Simulation summary

WOCl3 [C2, monoclinic], transition: Néel
functional: r2SCAN+U+rVV10 fit to orders
Curie-Weiss temperature by the fit to orders: -6 K

Ta3WC3 [P4/mmm, tetragonal]
functional: r2SCAN
net magnetic moment: 0.0 μB per atom

Li4BiS2Br3 [P3m1, trigonal]
functional: HSE06
calculated band gap: 2.2 eV

Cs5PtAu3 [Cmcm, orthorhombic]
functional: r2SCAN
net magnetic moment: 0.0 μB per atom